DFT results

## MgLaCuAu (space group R3m)
PET-MAD-S 1.6 (machine-learned potential) results
remark: without LO-TO splitting
maximum zone-center phonon frequency (no LO-TO splitting): 252 cm⁻¹

## NbMo$_{6}$ intermetallic (space group R$\bar{3}$m)
HSE12s results
mean density of states in a window of roughly ±0.2 eV centred on E$_{F}$: 0.367 states/eV per atom